DFT results

| Formula | Space group | Case | Theory | Remark | Result |
|---|---|---|---|---|---|
| β-Si3N4 | P63/m, no. 176 | C(Si)-Mg(Si), charge -1, spin 1/2, about C1 symmetry, nucleus: N with 2 Si at 1.68 Å and 1 Mg at 1.97 Å, 2.59 Å from the atom with the most spin | r2SCAN on HSE06 geometries | - | ¹⁴N NQCC -1.97 MHz; Voronoi spin population of the atom 0.256 electrons |
| Si-Si bond cleavage in SiF3-SiH2OH (a cluster model of silicon) by OH⁻ in aqueous solution | - | 3 extra explicit H2O, [etchant] = 1 M, associative pathway | r2SCAN-D4/SMD//B3LYP-D4 | this method missed its lab check; the change with temperature is unreliable | log10(k_Eyring/s⁻¹) per bond at 80 °C with 1 mol/L etchant -2.3 |
| Ge | - | B(Ge)-Li(i), at the measured lattice, charge 0, atom: Li with 1 B at 2.29 Å and 9 Ge at 2.53 to 2.91 Å, part of the defect | r2SCAN ΔSCF | such values missed their lab check, which had only other elements; one k-point can split like atoms by about 0.3 eV | ΔEB(Li 1s) relative to Li_i (q = +1) -0.48 eV; Li 1s BE shift due to initial-state effects, relative to the Li_i defect at q = +1 -0.49 eV; final-state contribution to the Li 1s core-level shift relative to interstitial Li in charge state +1 0.01 eV |
| gallium phosphide (GaP) | - | Vac(Ga)-H(i), charge 0, spin 1, about C3v symmetry, nucleus: P with 1 H at 1.41 Å and 3 Ga at 2.36 Å, 3.94 Å from the atom with the most spin | hybrid DFT (HSE06) | - | Voronoi spin population of the atom 0.005 electrons; spin-up minus spin-down s occupation in the atom's PAW sphere -0.001 electrons; site-projected net spin of p character (PAW sphere) 0.003 electrons; d-projected spin magnetization within the atom's PAW sphere 0.001 electrons |
| otherwise H-covered AlN(0001) | - | reaction GaCl(g) + NH2* → NH(GaHCl)* (insertion in a surface bond) at a surface Al atom, H on three top atoms in four, a neighbouring Al bears H, 1.00 nm² cell | r2SCAN+rVV10 | not checked against measurements; a lower path may exist; the surface rearranged as it relaxed | ΔE‡ (from the adsorbed state) 2.40 eV; ΔETS with reactants at infinite separation as reference 0.09 eV |
| Ni(CO)4 on Si-terminated NiSi2(111) with a preadsorbed CH3 density of 5.2 × 10¹⁴ cm⁻² | - | periodic surface cell of 1.15 square nanometres | RPBE//rev-vdW-DF2 | the same calculation in rev-vdW-DF2 missed its lab check on clean surfaces | adsorbate binding energy (negative = attractive) 0.33 eV; adsorption energy difference from the bare surface (positive if weaker) 0.13 eV |
| c-BN | - | Ce(B) defect | hybrid DFT (HSE06) | - | nearest-neighbor Ce-N distance (charge state +1) 1.97 Å; distance of the Ce atom from the lattice site, charge +1 0.02 Å; nearest-neighbor Ce-N distance (charge state 0) 2.01 Å; distance of the Ce atom from the lattice site, charge 0 0.02 Å |
| amorphous Ga-Zn mixed oxide with a molar Ga-to-Zn ratio of 1:1 | - | O atom (bonded to 2 Ga and 1 Zn at 1.82 to 1.92 Å), quenched sample no. 3, free of defects | DFT (r2SCAN) | such values missed their lab check; a learned potential made the glass | electric quadrupole coupling constant C_Q of the O-17 nucleus 5.53 MHz; asymmetry parameter η of the electric field gradient tensor 0.23 |
| amorphous Ga-Zn mixed oxide with a molar Ga-to-Zn ratio of 5:1 | - | O atom (bonded to 3 Ga at 1.85 to 1.92 Å), quenched sample no. 5, free of defects | DFT (r2SCAN) | such values missed their lab check; a learned potential made the glass | electric quadrupole coupling constant C_Q of the O-17 nucleus 5.26 MHz; asymmetry parameter η of the electric field gradient tensor 0.32 |
| bare zinc-blende ZnS(110) | - | Cl atom (in Cl3Si; bonded to Si, and to Zn of the surface) of reacted SiCl4 (split into Cl3Si (on S and Zn) and Cl (on Zn)), surface concentration Γ = 0.82 nm⁻² | r2SCAN ΔSCF on r2SCAN+rVV10 geometries | not checked against measurements; other products may be lower | Cl 2p3/2 XPS chemical shift referenced to the Cl atom bonded to Si in the free SiCl4 molecule -1.47 eV; initial-state term of ΔEB(Cl 2p3/2) relative to Cl attached to Si in SiCl4 gas 0.29 eV; final-state contribution to the Cl 2p3/2 core-level shift relative to Cl bonded to Si in gas-phase SiCl4 -1.76 eV |
| Si2N2O | Cmc21, no. 36 | sinoite structure, axes c < b < a, uniaxial tension along [001], other stresses relaxed | DFT (r2SCAN) | this method missed its lab check | ideal strength in tension (first peak of the true stress vs. strain curve) 48.8 GPa; normalised ideal strength σid/E 0.147 |
| ZnTe | F-43m | Sb on Zn's site, in its lowest form at each charge | hybrid DFT (HSE06) | not checked against measurements | change in defect formation energy at -1.5% volumetric strain under hydrostatic deformation, charge state 0 104 meV; change in defect formation energy at +1.5% volumetric strain under hydrostatic deformation, charge state 0 -105 meV; change in defect formation energy at -2% biaxial strain in the (001) plane, most favorable orientation, charge state 0 109 meV; change in defect formation energy at +2% biaxial strain in the (001) plane, most favorable orientation, charge state 0 -149 meV; formation energy at -1% strain under [110] uniaxial stress relative to the unstrained crystal, charge state 0, energetically most favourable orientation 18 meV; formation energy at +1% strain under [110] uniaxial stress relative to the unstrained crystal, charge state 0, energetically most favourable orientation -46 meV |
| TiN(111) with a complete O monolayer at the would-be N positions and 1/3 ML of H bound to O | - | adsorbed product of the step O-H* + TiCl4 → O-TiCl3* + HCl, surface concentration Γ = 1.08 nm⁻² | r2SCAN on r2SCAN+rVV10 geometries | an idealized termination; the product may have lower forms | work function (WF) of the surface with the adsorbed species 5.45 eV |
| clean Si(001)-(2×1) | - | reaction Al (adatom) + Si (top layer) → Al (top layer) + Si (adatom) (an adatom's exchange into the top layer), 2.36 nm² simulation cell | HSE06-D3(BJ)//r2SCAN+rVV10 | not checked against measurements; its electronic state is in doubt | energy of reaction 0.45 eV |
| interstitial H near the interface of nitrided SiO2 on 4H-SiC(11-20) | - | 2.3 Å into the amorphous SiO2 from interface 1, bonded to 1 N at charge +1, bonded to 1 Si at charge -1 | TASK | one site in one model; its depth differs with its charge; the same calculation in HSE06 missed its lab check | effective Hubbard correlation energy U of the defect at charge 0 -2.73 eV |
| gas-phase reaction WBr3F2 + HF → WBr2F3 + HBr | - | - | r2SCAN-D4//ωB97X-D3(BJ) | the same calculation in ωB97M-V missed its lab check on activation energies; the saddle lies below the separated products; strong spin-orbit coupling is left out | enthalpic barrier at 298 K from infinitely separated reactants along the doublet reaction path -32.3 kJ/mol |